## Cu2HgSiSeTe3 (Cm, no. 8), -3.6% uniaxial deformation along [100]
GGA-PBEsol results
lowest ω_opt(Γ) (< 0 if imaginary): 35.11 cm^-1

## CsNa2RhCl6 (R-3, no. 148)
r²SCAN results
lowest ω_opt(Γ) (< 0 if imaginary): 37.82 cm^-1
mean electronic dielectric constant ε∞: 2.616
mean long-wavelength refractive index: 1.618
birefringence n∥ − n⊥ relative to the optic axis: -0.083

## In2AlGaPAs3 (Cm)
SevenNet-0+D3(BJ) (machine-learned potential) results
lowest ω_opt(Γ) (< 0 if imaginary): 71.81 cm^-1

## Hf2GaN (R3m, no. 160), pressure: 5 GPa
r²SCAN results
cell parameter a: 3.161 angstrom
length of lattice vector c: 20.81 angstrom
mass per unit volume: 12.19 g/cm³
mean nearest-neighbor separation: 2.375 angstrom
min. Hf–1NN distance: 2.207 angstrom
d_max from Hf to its first coordination shell: 2.241 angstrom